Simulation summary

## Mg8S7Se in #156
vdW-DF2 results
mean atomic volume: 24.7 A^3/atom

## Bi3InGa2 in #164
DFT-PBEsol results
mass density: 9.238 g/cm^3
average nearest-neighbor distance ⟨dNN⟩: 3.071 Å
unit-cell edge length a: 5.454 Å
lattice constant c: 6.150 Å
mean bond length between the Ga site and its 14 nearest neighbours: 3.492 Å

## η2-CuAl, biaxial ε∥ = -2.4%, (001) plane
PET-OMat-S (machine-learned potential) results
E_strain: 11.04 meV atom⁻¹
average of the two in-plane principal stresses (tension taken as positive): -5.392 GPa

## B2NP in #187
DFT (LDA) results
computed smallest direct gap: 0.443 eV

## AlMn2Nb in #225
DFT-r2SCAN results
net magnetic moment μ: 0.92 μB per atom

## gamma′-AlNi3 in #221, under an applied pressure of 12 GPa
DFT-PBE results
net magnetic moment μ: 0.15 μB per atom
expt.: AlNi3 (Pm-3m) at ambient pressure: saturation moment per atom = 0.0563 μB (magnetization measurement)

## NiS in #194, with the lattice vectors of CuS
DFT-PBEsol results
density of electronic states g(E) within roughly 0.4 eV on either side of the Fermi level: 1.095 states/eV per atom
electron spin polarization in an energy window around EF: -7.69 %
max. atomic spin moment ms: 0.228 μ_B
expt.: unstrained NiS (B8 (NiAs type), P63/mmc): ordered moment = 1.5 μB (for Ni, at 0 K)

## Al5Ga5C6As2 in #156
DFT-PBEsol results
formation enthalpy: 0.24 eV per atom

## NbTaCN in #123
MACE-MPA-0 (machine-learned potential) results
formation enthalpy: -0.76 eV per atom

## HfSi2Ge3 in #119
DFT-PBE results
density of electronic states g(E) within roughly 0.2 eV on either side of the Fermi level: 0.368 states/eV per atom

## NiCoSi in F-43m
DFT-PBEsol results
formation enthalpy: -0.15 eV per atom

## NbLiP3O10H in #5
DFT-PBEsol results
mass density: 2.251 g/cm^3
average nearest-neighbor distance ⟨dNN⟩: 1.539 Å
unit-cell edge length a: 9.436 Å
b: 9.342 Å
lattice constant c: 6.433 Å
β angle of the conventional unit cell: 113.0 degrees

## In4P2AsSb in #111
MACE-MPA-0+D3(BJ) (machine-learned potential) results
min. optical phonon freq. at Γ (imag. as negative): 49.19 cm-1

## SnGe in #194
DFT-r2SCAN results
aggregate compressional wave velocity VP: 3.555 km/s
speed of sound (shear waves, polycrystal): 1.706 km/s
Debye temperature ΘD from the average sound velocity: 197.3 K

## VCrSe4 in #74, under an applied pressure of 2 GPa
DFT-PBE results
maximum first-shell bond length around selenium: 2.487 Å
(V − V0)/V0: -5.937 %

## BaSrGe2O6 in P4/mmm
MACE-MPA-0 (machine-learned potential) results
polycrystalline shear modulus in the Voigt-Reuss-Hill approximation: 108.7 GPa
Hill-averaged Young's modulus: 265.3 GPa
elastic modulus C11: 258.1 GPa
elastic modulus C12: 113.0 GPa
elastic modulus C13: 108.2 GPa
elastic modulus C33: 249.8 GPa

## NbHf in #166
DFT-PBE results
mean atomic volume: 20.4 A^3/atom

## AlYBN3 in #156
mBJ results
computed band-gap energy: 2.69 eV

## SnZrBa2O6 in #123
rigid-ion Morse (force field) results
polycrystalline shear modulus in the Voigt-Reuss-Hill approximation: 99.10 GPa
Hill-averaged Young's modulus: 248.2 GPa
elastic modulus C11: 324.9 GPa
elastic modulus C12: 88.80 GPa
elastic modulus C13: 90.37 GPa
elastic modulus C33: 315.0 GPa

## NaK5Se3 in #189
DFT-r2SCAN results
mass density: 2.309 g/cm^3
average nearest-neighbor distance ⟨dNN⟩: 3.074 Å
unit-cell edge length a: 8.931 Å
lattice constant c: 4.741 Å
avg. 1NN shell distance (K site): 3.439 Å

## GeBiSbTe4, isolated sheet, strained +0.5% along both in-plane axes
HSE06@PBE results
remark: doubtful
E_vac − E_VBM: 5.49 eV

## Nb2SC in #44
PW91 results
remark: doubtful: it includes the strain energy of another functional's geometry
formation enthalpy: -0.69 eV per atom

## VMoTiN3 in #44, under an applied pressure of 6 GPa
DFT-r2SCAN results
density of electronic states g(E) within roughly 0.2 eV on either side of the Fermi level: 0.599 states/eV per atom

## GeSi3 in #25, under an applied pressure of 1 GPa
DFT-PBE results
remark: doubtful
average electron effective mass: 0.33 m_e